Computed values

Compound  Case  Functional  Remark  Transition-state energy relative to the gas-phase reactant [eV]
reaction Co(iPr-dad)2* → Co(CH3CH(CH3)NCHCNCH(CH3)CH3)(iPr-dad)* + H* on Co/Si-terminated CoSi(100) precovered with 3.8 I per nm²  1.56 nm² cell, iPr-dad: 1,4-diisopropyl-1,4-diazabutadiene  optB88-vdW//rev-vdW-DF2  the same calculation in rev-vdW-DF2 missed its lab check on clean surfaces' barriers; the search may have missed a lower arrangement of the layer; any barrier to entering the layer is left out  -1.75
SiH₃N(CH₃)₂* → N(CH₃)₂* + SiH₃* on silicon-terminated C54-TiSi₂(111) with 10.3 preadsorbed Cl/nm²  in-plane cell area 1.36 nm²  r2SCAN+rVV10//rev-vdW-DF2  the same calculation in rev-vdW-DF2 missed its lab check on clean surfaces' barriers; the layer has a lower arrangement that the search missed; the barrier may be too high, as the path starts above the reactants' lowest state; the surface itself rearranges; counts from the reactant's rearranged layer; the top may be too high, as its layer is in a higher form than the reactant's; may include a further rebuilding of the surface; DFT didn't follow the whole path  2.38
MoO₂Br₂* → MoOBr₂* + O* on Mo-precovered, Si-terminated tetragonal MoSi₂(112) (19.4 Mo/nm²)  in-plane cell area 1.24 nm²  RPBE//rev-vdW-DF2  the barrier may be far too high, as the path may not begin at the reactant's lowest pose  -4.61
CH₃OH* → CH₂OH* + H* on Cp-precovered Rh(211) (1.7 Cp/nm²)  in-plane cell area 1.78 nm²  r2SCAN+rVV10//rev-vdW-DF2  the same calculation in rev-vdW-DF2 missed its lab check on clean surfaces' barriers; the search may have missed a lower arrangement of the layer; any barrier to entering the layer is left out; the slab's lower magnetic state isn't used  -0.39